First-principles data

formula & space group & theory & result \\
\hline
Ag3BiTe4 & Pmn21, no. 31 & r²SCAN+rVV10 & intraband plasma frequency 1.77 eV; √⟨v_F²⟩ 2.49 ×10⁵ m/s; product of resistivity and mean free path 40.8 ×10⁻¹⁶ Ω m²; plasma frequency along the direction where it is lowest 1.45 eV; largest principal value of ωp 2.00 eV; product of resistivity and electron mean free path along the most favourable axis 33.3 ×10⁻¹⁶ Ω m² \\
Ba7BrClF12 & P-6, no. 174 & DFT (r2SCAN) & average QTAIM charge of Ba 1.69 e; average QTAIM charge of Br -0.78 e; average QTAIM charge of Cl -0.82 e; average QTAIM charge of F -0.85 e \\